Calculated properties

At the vdW-DF2 level, InMe3 adsorbed on bare Rh(111) (coverage 1.01 per nm², reacted: split into InCH3 (on Rh) and 2 × CH3 (on Rh), 2 In-C bonds opened) shows a shortest bond from adsorbate In to surface Rh of 2.76 Å.